DFT results

## TiZr3O8 (I-42m), (110) in-plane biaxial strain of +2%
DFT-PBEsol results
volume: 11.1 Å³/atom

## PtCdPb (P-43m)
PW91 results
remark: doubtful: it includes the strain energy of another functional's geometry
energy relative to the F-43m order: 35.28 meV/atom